Computed values

- Al2SeS (P-6m2, No. 187): PBE+D3(BJ) c13 9.54 GPa, c33 37.31 GPa, c44 8.54 GPa, Poisson's ratio (Voigt–Reuss–Hill average) 0.251
- L10 PdPt (P4/mmm): DFT (PBEsol) c13 215.9 GPa, c33 307.1 GPa, c44 88.94 GPa, Poisson's ratio (Voigt–Reuss–Hill average) 0.370, isotropic aggregate VP 4.496 km s⁻¹, polycrystalline transverse sound velocity 2.041 km s⁻¹
- Ba8As4OH2 (I4/mmm, No. 139): r2SCAN meta-GGA c13 18.63 GPa, c33 82.62 GPa, c44 14.68 GPa, Poisson's ratio (Voigt–Reuss–Hill average) 0.277, isotropic aggregate VP 3.607 km s⁻¹, polycrystalline transverse sound velocity 2.003 km s⁻¹
- LiAuO (I4/mmm): PBE+D3 c13 44.89 GPa, c33 117.2 GPa, c44 11.03 GPa, Poisson's ratio (Voigt–Reuss–Hill average) 0.363, isotropic aggregate VP 3.514 km s⁻¹, polycrystalline transverse sound velocity 1.628 km s⁻¹
- Al3SbPAs (P3m1, No. 156): DFT (PBE) c13 32.06 GPa, c33 130.3 GPa, c44 32.28 GPa, Poisson's ratio (Voigt–Reuss–Hill average) 0.256, Vickers hardness (empirical model) 5.578 GPa, isotropic aggregate VP 5.702 km s⁻¹
- CaLaAlO4 (I4mm): DFT (PBEsol) c13 125.5 GPa, c33 258.3 GPa, c44 97.78 GPa, Poisson's ratio (Voigt–Reuss–Hill average) 0.269, isotropic aggregate VP 7.349 km s⁻¹, polycrystalline transverse sound velocity 4.130 km s⁻¹
- Ga2AlP3 (I-4m2, No. 119): r2SCAN+D3(BJ) c13 67.95 GPa, c33 142.8 GPa, c44 69.85 GPa, Poisson's ratio (Voigt–Reuss–Hill average) 0.255, Vickers hardness (empirical model) 8.261 GPa, isotropic aggregate VP 6.859 km s⁻¹
- Be3ZnS3Se (R3m, No. 160): DFT (PBEsol) c13 43.40 GPa, c33 188.4 GPa, c44 44.15 GPa, Poisson's ratio (Voigt–Reuss–Hill average) 0.254, isotropic aggregate VP 6.647 km s⁻¹, polycrystalline transverse sound velocity 3.819 km s⁻¹
- CuCoAl2 (P4/mmm, No. 123): DFT (PBE) c13 124.5 GPa, c33 165.1 GPa, c44 114.6 GPa, largest single-site spin moment (m_max) 0.528 μB, directionally averaged bare plasma frequency 5.784 eV, basal-plane Drude plasma energy ħω_p 5.786 eV
- Pb2ZrTiO6 (P4/mmm): DFT (PBEsol) c13 106.6 GPa, c33 315.4 GPa, c44 78.34 GPa
- TiWC (P3m1, No. 156): DFT (PBEsol) c13 134.0 GPa, c33 484.3 GPa, c44 103.0 GPa, directionally averaged bare plasma frequency 1.716 eV, basal-plane Drude plasma energy ħω_p 1.601 eV, Drude ħω_p (c-axis component) 1.924 eV
- Mg3Zn2CdSe6 (P31m, No. 157): PBEsol+U c13 36.54 GPa, c33 86.96 GPa, c44 14.77 GPa, Poisson's ratio (Voigt–Reuss–Hill average) 0.351, isotropic aggregate VP 4.198 km s⁻¹, polycrystalline transverse sound velocity 2.013 km s⁻¹
- MgCdZnS3 (P3m1, No. 156): DFT (PBEsol) c13 43.80 GPa, c33 110.3 GPa, c44 17.50 GPa, Poisson's ratio (Voigt–Reuss–Hill average) 0.352, isotropic aggregate VP 4.983 km s⁻¹, polycrystalline transverse sound velocity 2.379 km s⁻¹
- Pb2SnI6 (P-3m1, No. 164): rVV10 c13 12.81 GPa, c33 23.95 GPa, c44 9.26 GPa, Poisson's ratio (Voigt–Reuss–Hill average) 0.301
- 3R-NbS2 (R3m): PBE+D3(BJ) c13 10.75 GPa, c33 63.24 GPa, c44 12.86 GPa, Poisson's ratio (Voigt–Reuss–Hill average) 0.264
- AlB2-type VB2: r2SCAN+rVV10 c13 126.5 GPa, c33 520.2 GPa, c44 237.3 GPa, Poisson's ratio (Voigt–Reuss–Hill average) 0.164, isotropic aggregate VP 11.16 km s⁻¹, polycrystalline transverse sound velocity 7.076 km s⁻¹
- WRh (P4/mmm, No. 123): DFT (PBE) c13 192.2 GPa, c33 493.1 GPa, c44 189.0 GPa, Poisson's ratio (Voigt–Reuss–Hill average) 0.275, isotropic aggregate VP 5.621 km s⁻¹, polycrystalline transverse sound velocity 3.133 km s⁻¹
- gamma-TiAl (P4/mmm, No. 123): r2SCAN meta-GGA c13 89.12 GPa, c33 184.0 GPa, c44 124.2 GPa, Poisson's ratio (Voigt–Reuss–Hill average) 0.237, isotropic aggregate VP 7.624 km s⁻¹, polycrystalline transverse sound velocity 4.476 km s⁻¹; vs experimental value: TiAl (γ, P4/mmm): Poisson's ratio 0.238
- GeBi2Te4 (R-3m, No. 166): rVV10 c13 23.92 GPa, c33 45.43 GPa, c44 26.98 GPa
- Lu2InGaO6 (P-6m2, No. 187): DFT (PBE) c13 118.3 GPa, c33 215.4 GPa, c44 79.59 GPa
- CaPbF4 (R-3m, No. 166): DFT (PBE) c13 56.77 GPa, c33 108.2 GPa, c44 33.04 GPa, Poisson's ratio (Voigt–Reuss–Hill average) 0.341, isotropic aggregate VP 4.338 km s⁻¹, polycrystalline transverse sound velocity 2.133 km s⁻¹
- WTaC2 (P4/mmm, No. 123): DFT (PBE) c13 125.8 GPa, c33 747.1 GPa, c44 163.2 GPa, Poisson's ratio (Voigt–Reuss–Hill average) 0.253, isotropic aggregate VP 6.440 km s⁻¹, polycrystalline transverse sound velocity 3.701 km s⁻¹
- YAlN2 (R-3m, No. 166): DFT (PBE) c13 86.54 GPa, c33 403.9 GPa, c44 97.88 GPa
- RbKBrI (P4/mmm, No. 123): DFT (PBE) c13 3.83 GPa, c33 23.98 GPa, c44 3.76 GPa, Poisson's ratio (Voigt–Reuss–Hill average) 0.274, isotropic aggregate VP 2.495 km s⁻¹, polycrystalline transverse sound velocity 1.393 km s⁻¹
- ZnGeN2 (R-3m, No. 166): PBE+D3(BJ) c13 81.45 GPa, c33 405.7 GPa, c44 55.95 GPa, Poisson's ratio (Voigt–Reuss–Hill average) 0.281, isotropic aggregate VP 6.959 km s⁻¹, polycrystalline transverse sound velocity 3.840 km s⁻¹
- VTiC2 (P4/mmm, No. 123): DFT (PBE) c13 119.6 GPa, c33 606.8 GPa, c44 183.4 GPa, Poisson's ratio (Voigt–Reuss–Hill average) 0.208, isotropic aggregate VP 10.12 km s⁻¹, polycrystalline transverse sound velocity 6.143 km s⁻¹
- Li2LuInO4 (I-4m2): DFT (PBE) c13 72.22 GPa, c33 66.81 GPa, c44 69.06 GPa
- gamma-CuTi-type ZrAg: r2SCAN meta-GGA c13 94.95 GPa, c33 154.4 GPa, c44 72.06 GPa, Poisson's ratio (Voigt–Reuss–Hill average) 0.306, isotropic aggregate VP 4.713 km s⁻¹, polycrystalline transverse sound velocity 2.492 km s⁻¹
- InGaAlN3 (P3m1, No. 156): DFT (PBEsol) c13 98.61 GPa, c33 337.8 GPa, c44 65.17 GPa, Poisson's ratio (Voigt–Reuss–Hill average) 0.293, Vickers hardness (empirical model) 12.24 GPa, isotropic aggregate VP 6.989 km s⁻¹
- Mg5S2SeTe2 (I-4m2, No. 119): DFT (PBE) c13 37.79 GPa, c33 49.62 GPa, c44 21.02 GPa, Poisson's ratio (Voigt–Reuss–Hill average) 0.343, isotropic aggregate VP 4.548 km s⁻¹, polycrystalline transverse sound velocity 2.221 km s⁻¹
- InS (P63/mmc), on the lattice of InSe: DFT-LDA c13 2.59 GPa, c33 2.08 GPa, c44 5.12 GPa
- GaAlAsSb (R3m): PBE+D3(BJ) c13 27.97 GPa, c33 122.2 GPa, c44 31.00 GPa